When Ti₄CN₃ in R-3m is calculated with DFT-r2SCAN, the energy width of the hyperbolic regime is 0.00 eV, the C* (CIE L*C*h) is 13, the L* is 61, the a* (redness/greenness) is 13, the color coordinate b* is 3 and the minimum plasma frequency over polarization directions is 5.56 eV.

We ran r2SCAN+U, with HSE06's ε∞ on Bi₂FeGaO₆ in Pc and found that its maximum longitudinal piezoelectric voltage coefficient is 133.5 mV m/N, its max. k_t² is 38.8 %, its maximum thickness-shear electromechanical coupling coefficient k² is 65.9 % and its maximum energy harvesting figure of merit e31,f²/ε is 71.1 GPa.

When TmGeO in P6₃mc is calculated with r2SCAN with the gap of HSE06, with independent particles, the imaginary part of the film's refractive index at 365 nm is 1.82 and the refractive index n of the film at 365 nm is 4.13.

We ran DFT-HSE06 on BaPbV₂O₇ in P2₁/c and found that its computed band gap Eg is 4.3 eV.

When VS in Cmcm is calculated with Boltzmann equation in r2SCAN+rVV10, the r2SCAN BTE coherent share of κ_lat at 300 K is 1.79 % and the mean relative spectral width of the phonon modes at 300 K from Boltzmann transport theory at the r²SCAN level is 0.97 %.

We ran DFT-r2SCAN on TiV₃Mn₆Fe₈Si₆ in Pmmm and found that its rigidity modulus is 163 GPa and its Young modulus is 402 GPa.

We ran r2SCAN+rVV10 on a (001)-oriented surface of AlAs in Pbam and found that its surface formation energy is 0.9 J m-2.

We ran DFT-r2SCAN on Hf₂TiNbN₄ in R-3m and found that its rigidity modulus is 169 GPa and its Young modulus is 424 GPa.